r²SCAN run on CaHfO₃ (space group C2/m, #12) finished: mean distance between the calcium site and the 6 closest atoms = 2.399 Å
r²SCAN run on AuCa₂P (space group R3m, #160), keeping the Ba₂AuP lattice (remark: doubtful: two programs disagree under PBEsol) finished: mean distance between the calcium site and the 6 closest atoms = 3.250 Å
r²SCAN run on Ca6STeSe4 (space group C2/m) finished: mean distance between the calcium site and the 6 closest atoms = 2.988 Å